Calculated properties

a-InGaZnO<sub>4</sub> obtained at a quenching rate of 270 K ps⁻¹, O atom (bonded to 2 In and 1 Zn; 3.16 Å from the defect) at interstitial H (charge -1; as H on metal; nearest metals Zn at 1.7 Å, In at 1.9 Å, Ga at 2.9 Å, In at 3.1 Å and Ga at 3.5 Å); r2SCAN meta-GGA (remark: such values missed their lab check; a learned potential made the glass; usually not the lowest form at this charge; includes a lasting rearrangement of the glass); ¹⁷O NMR quadrupolar coupling parameter C_Q: 4.20 MHz; quadrupole asymmetry parameter η: 0.69